Computed values

| formula | space group | method | work function [eV] |
|---|---|---|---|
| MgZr2Ga2(211) surface | P4/mbm | r2SCAN | 4.0 |